First-principles data

tetragonal Hg3 Te4 Zn1 (I$\bar{4}$2m), (100)-oriented surface, 9.6 Å thick film
functional: r²SCAN+D3(BJ)-ATM
electron affinity χ: 4.08 eV

BaN6 (P21/m), (010) surface, 10.8 Å film
functional: HISS
electron affinity χ: 0.95 eV

monoclinic Al3 As2 In1 P2 (Cm), (010)-oriented surface, 10.0 Å thick film
functional: HSE
electron affinity χ: 4.27 eV

rhombohedral In1 Se2 Y1 (R3m), (11$\bar{2}$0)-oriented surface, 8.1 Å thick film
functional: r²SCAN
electron affinity χ: 2.88 eV

monoclinic Cl1 Sb1 Se1 (P2$_1$/m), two-dimensional crystal, 1L
functional: EV93
electron affinity χ: 4.28 eV

CdCl2-type cobalt chloride (R$\bar{3}$m), two-dimensional crystal, thickness of 2 layers
functional: mTASK
electron affinity χ: 4.21 eV

Al1 Cl6 Rh1, Pt$_{\mathrm{Rh}}$ defect in a sheet, 1 out of 4
functional: GGA-PBEsol
electron affinity χ: 5.27 eV

LaAuAsH (P3m1), (11-20) surface, 6.5 Å film
functional: r²SCAN
electron affinity χ: 3.77 eV

orthorhombic B2 N1 P1 (Pmc2$_1$), (110)-oriented surface, 5.0 Å thick film
functional: GGA-PBEsol
electron affinity χ: 3.38 eV

monoclinic Bi2 F1 In1 O4 (C2/m), (010)-oriented surface, 8.5 Å thick film
functional: vdW-DF-cx
electron affinity χ: 3.85 eV

triclinic Cr1 N3 Sr2 (P$\bar{1}$), (001)-oriented surface, 12.1 Å thick film
functional: GGA-PBEsol
electron affinity χ: 2.41 eV

orthorhombic Cd2 Hg1 S1 Se2 (Cmc2$_1$), (100)-oriented surface, 12.8 Å thick film
functional: HSE
electron affinity χ: 4.36 eV

monoclinic Al2 Ga1 N3 (C2/m), (100)-oriented surface, 18.5 Å thick film
functional: r²SCAN
electron affinity χ: 2.38 eV

hexagonal P1 Rb1 Zn1 (P6$_3$/mmc), (11$\bar{2}$0)-oriented surface, 10.1 Å thick film
functional: optPBE-vdW
electron affinity χ: 2.66 eV

Cs2NaScH6, (110) film, about 9 Å thick, with Br for the outermost H
functional: HSE
electron affinity χ: 3.08 eV

orthorhombic Br1 N3 Pb1 (Pnma), (010)-oriented surface, 8.4 Å thick film
functional: r²SCAN
electron affinity χ: 3.10 eV

Cd3HgS3Se (Cm), (010) surface, 4.2 Å film
functional: vdW-DF2
electron affinity χ: 4.41 eV

orthorhombic Ba1 Ca3 Ge2 (Pmc2$_1$), (110)-oriented surface, 4.3 Å thick film
functional: HSE
electron affinity χ: 2.02 eV

Lu1 O4 Y1, (010)-oriented film, around 7 Å in thickness, indices relative to the ordered structure's axes
functional: HSE
electron affinity χ: 1.22 eV

rhombohedral C2 F6 Mg1 O6 S2 (R$\bar{3}$), two-dimensional crystal, 1L
functional: rVV10
electron affinity χ: 1.57 eV

monoclinic Ag1 Bi2 F1 S3 (P2$_1$/m), (010)-oriented surface, 3.9 Å thick film
functional: HSEsol+SOC
electron affinity χ: 3.90 eV

hexagonal SrNiO$_3$ (strontium nickelate) (P6$_3$mc), (10$\bar{1}$0)-oriented surface, 13.9 Å thick film
functional: GGA-PBEsol
electron affinity χ: 3.11 eV

tetragonal HgS (mercury sulfide) (P4$_2$/mnm), (001)-oriented surface, 12.5 Å thick film
functional: LDA
electron affinity χ: 5.35 eV

In2Te5(II) (C2/c), sheet, 1 layer
functional: vdW-DF-cx
electron affinity χ: 4.08 eV

rhombohedral In$_2$S$_3$ (indium sulfide) (R$\bar{3}$c), (11$\bar{2}$0)-oriented surface, 9.9 Å thick film
functional: GGA-PBEsol
electron affinity χ: 5.57 eV

orthorhombic ZnO (zinc oxide) (Pnma), (001)-oriented surface, 13.0 Å thick film
functional: LDA
electron affinity χ: 4.82 eV
measured: ZnO (P63mc): electron affinity 4.35 eV (approximate)

orthorhombic N3 Sc1 Y2 (Immm), (010)-oriented surface, 9.5 Å thick film
functional: r²SCAN+SOC
electron affinity χ: 2.71 eV

S1 Sb2 Sc2 Te5, two-dimensional crystal
functional: GGA-PBEsol
remark: doubtful
electron affinity χ: 4.29 eV

HgZn2S2Te (Imm2), (100) surface, 6.0 Å film
functional: r²SCAN
electron affinity χ: 3.81 eV

tetragonal Cu2 Mg1 Mn1 S4 (I$\bar{4}$2m), (100)-oriented surface, 5.3 Å thick film
functional: HSE
remark: doubtful
electron affinity χ: 5.44 eV

Ba2Sr2P2O (I4/mmm), (100) surface, 4.8 Å film
functional: sX-LDA
electron affinity χ: 1.69 eV

In4PAs3 (Cm), (010) surface, 10.7 Å film
functional: GGA-PBEsol
electron affinity χ: 4.20 eV